low-density non-crystalline InGaZnO4 (mass density 5.53 g/cm³), H atom (neighbours Zn at 1.68 Å (which has 2 O), Ga at 1.73 Å (3 O); nearest O at 2.58 and 2.59 Å) at an O vacancy holding two H (charge +1; as two H on metals; the missing O was bonded to 1 Ga and 2 Zn; nearest metals Zn at 1.8 Å, Ga at 2.2 Å, Zn at 2.5 Å, Zn at 3.3 Å and Ga at 3.7 Å); r²SCAN (remark: a learned potential made the glass; the structure isn't a minimum in HSE06; this form is never the stable one in HSE06); s-orbital spin population in the atom's PAW sphere: 0.066 electrons